Calculated properties

Formula & System & Theory & Remark & Harmonic O-H stretch wavenumber [cm-1] & O-H bond length [Å] & Bader charge of H [e] \\
\hline
interstitial hydrogen in amorphous InGaZnO$_{4}$ & -1 charge state, OH with O bonded to Zn (1.93 Å) and In×2 (2.25/2.33 Å), d(H···O) = 2.25 Å to the next O & r2SCAN meta-GGA & a learned potential made the glass; this method's wavenumbers just missed their lab check & 3609 & 0.973 & 0.60 \\